Simulation summary

beta-SeO2 (Pmc21), Ir-on-Se substitution (IrSe) (site 2 of 2), 1 of 8 replaced / PBEsol / total magnetic moment per cell: 1 μ_B / largest local spin magnetic moment μ_spin: 0.540 μ_B
orthorhombic LaIrAl (Pnma), neutral missing Ir atom (VIr), 24-atom simulation cell / r2SCAN+SOC / density of electronic states g(E) within roughly 0.4 eV on either side of the Fermi level: 0.574 states/eV per atom
Mg2CdZn4O7 (Cm) / r2SCAN / a: 14.17 angstrom / cell length b: 3.267 angstrom / c-axis lattice parameter: 8.028 angstrom
trigonal Mg2Zn4S5Te (P3), neutral missing Zn atom (VZn) (next to 4 S), 36-atom cell, μi = μi(pure element) / HSE06 (remark: doubtful: it includes the strain energy of another functional's geometry) / ΔEf: 5.48 eV
EuIn2 (Imma) / HSE06 / theoretical band gap Eg: 0.00 eV
hexagonal CmCl3 (P63/m) / HISS / total magnetic moment per atom: 1.75 Bohr magnetons per atom
triclinic CrV2S4 (P-1) / v2-sregTM / density of electronic states g(E) within roughly 0.4 eV on either side of the Fermi level: 0.485 states/eV per atom / largest local spin magnetic moment μ_spin: 2.470 μ_B
YInSe3 (P21/m), (100) surface, 13.9 Å film / HSE06 / theoretical min. direct gap: 2.591 eV
hexagonal Hf4AlC2Se (P-6m2), (11-20) face, 6.6 Å thick film / r2SCAN+SOC (remark: doubtful: it includes the strain energy of another functional's geometry) / γ_surf: 2.21 J/m²
tetragonal Ba2AuO4 (I4/mmm), (001) face, 19.3 Å thick film / optPBE-vdW (remark: doubtful: it includes the strain energy of another functional's geometry) / γ_surf: 0.62 J/m²
hexagonal IrAl6Si2 (P-62m) / r2SCAN+SOC / density of electronic states g(E) within roughly 0.2 eV on either side of the Fermi level: 0.183 states/eV per atom
hexagonal CoCu3 (P-6m2), (11-20) face, 6.2 Å thick film / PBEsol / total magnetic moment per atom: 0.42 Bohr magnetons per atom
D019 Mg3Y (P63/mmc), neutral Mg interstitial, 24-atom cell / PBEsol / density of electronic states g(E) within roughly 0.4 eV on either side of the Fermi level: 0.661 states/eV per atom
Sc6Sb5Se (C2/m) / PBEsol / bulk modulus K: 74 GPa
tetragonal TaPO5 (P4/nmm), neutral missing P atom (VP), 28-atom simulation cell / HSE06 (remark: doubtful: differences from other cells or methods may come from unequal k-meshes, smearings or other settings) / largest local spin magnetic moment μ_spin: 0.992 μ_B
cubic V (Im-3m), Sb at a substitutional site (Sb_V), 1 of 32 replaced / r2SCAN / a: 2.999 angstrom / mean distance between the dopant and its 8 nearest neighbours: 2.723 angstrom / lattice volume change on a per-atom basis: 1.645 %
Sn2GeS2Se4 (P3m1), neutral F interstitial, 36-atom cell / HSE06+D3(BJ) / theoretical maximum bandgap in the neighbourhood of the Fermi energy: 0.239 eV / theoretical ε(lowest unoccupied) − ε(highest occupied): 0.000 eV
monoclinic Ba4SbI5 (C2/m) / PET-MAD-S 1.6 (machine-learned potential) (remark: doubtful) / ΔEf: -2.06 eV atom⁻¹
PbRuTeO6 (P312), (11-20) surface, 5.3 Å film / r2SCAN / total magnetic moment per atom: 0.00 Bohr magnetons per atom
ScFe3 (R-3m), Al substituting for Fe (site 2 of 3), 11.1% Al / r2SCAN / density of electronic states g(E) within roughly 0.4 eV on either side of the Fermi level: 0.615 states/eV per atom / spin polarization P close to the Fermi level: -32.33 % / total magnetic moment per cell: 16.04 μ_B / largest local spin magnetic moment μ_spin: 2.736 μ_B
orthorhombic CaPtGa2 (Cmcm) / r2SCAN+SOC / average volume per atom: 19.1 A^3/atom
cubic RhNiCuGa (F-43m), (110) face, 10.2 Å thick film / HISS (remark: doubtful: it includes the strain energy of another functional's geometry) / γ_surf: 1.89 J/m²
orthorhombic Cs2Ni3Te4 (Fmmm) / r2SCAN / a: 6.658 angstrom / cell length b: 11.44 angstrom / c-axis lattice parameter: 15.15 angstrom / density: 5.480 g cm⁻³ / mean nearest-neighbour (NN) spacing: 2.808 angstrom / smallest interatomic separation: 2.504 angstrom
tetragonal RuSn2 (I4/mcm), Au-on-Ru substitution (AuRu), 1 of 8 replaced / PBEsol / energy of substitution: -0.12 eV